DFT results

According to PET-OMat-S (machine-learned potential), tungsten vanadium titanium carbide (WVTiC3) (P-6, hexagonal) has a heat of formation of -0.18 eV per atom.